## gas-phase reaction WEt6 + NH3 → WEt5(NH2) + C2H6
transition-state theory on r2SCAN-D4//PBE0-D3(BJ) results
remark: not checked against measurements; the barrier from the reactants' complex may be much higher
log10(k′/s⁻¹), with k′ the pseudo-first-order rate constant at 100 Pa co-reactant and 200 °C: -4.6
log10(k′/s⁻¹), with k′ the pseudo-first-order rate constant at 100 Pa co-reactant and 300 °C: -3.4
log10(k′/s⁻¹), with k′ the pseudo-first-order rate constant at 100 Pa co-reactant and 400 °C: -2.5